| Formula | Symmetry | System | Functional | Remark | Density of states within about 0.4 eV of the Fermi energy [states/eV per atom] |
|---|---|---|---|---|---|
| ZrRhPdAu | Pmmm, no. 47 | V<sub>Au</sub><sup>×</sup> defect, 32-atom simulation cell | HSE06 hybrid DFT | doubtful: the average over energy may be far from the value at the Fermi level itself, and can even change the other way | 0.093 |
| TaW3S2Se6 | Pm | neutral W-on-Se antisite (site 5 of 6), 24-atom cell | rev-vdW-DF2 | - | 0.432 |